Simulation summary

Calculations on hexagonal SrAgP (P63/mmc, #194) (element: Sr) with PBEsol, harmonic yield a PBEsol rms displacement of Sr along one axis at 298 K of 0.097 angstrom.